Crystal  Space group  Method  Remark  E_f [eV/atom]
ordered PbSnS0.5Se1.5  Pmm2  DFT-LDA  doubtful: it includes the strain energy of another functional's geometry  -0.5
ordered Mg2In0.5Ga0.5BiN4  Pm  r²SCAN+D3(BJ)-ATM  doubtful: it includes the strain energy of another functional's geometry  -0.3
HfInSeS  R3m  DFT (PBEsol)  -  -1.0
Cu3TaTi4  P4/mmm  BLYP  doubtful: it includes the strain energy of another functional's geometry  0.0
ordered Na0.5Li0.5AlSe2  I-4  DFT (PBEsol)  -  -1.0
TaGe  P-6m2  DFT-LDA  -  -0.2
Nb2Pt  I4/mcm  rMS-RPBEl  doubtful: it includes the strain energy of another functional's geometry  -0.5
N3Ti4  I4/mmm  MS2  doubtful: it includes the strain energy of another functional's geometry  -1.6